trigonal O6SrTeTi (P312)
functional: DFT (PBE)
density: 4.61 g/cm³
energy above competing phases: -33 meV/atom
cohesive energy: 5.35 eV/atom

monoclinic CaNa2O4Pb (P2/c)
functional: r2SCAN meta-GGA
volume: 13.4 Å³/atom

Ca3LaN3 (Pm-3m)
functional: r2SCAN meta-GGA
density: 3.85 g/cm³
energy above competing phases: 154 meV/atom
cohesive energy: 4.47 eV/atom
states at Fermi level: 0.28 per eV per atom

tetragonal H2Li3MnN (P4/nmm)
functional: r2SCAN+rVV10
density: 2.34 g/cm³
cohesive energy: 2.99 eV/atom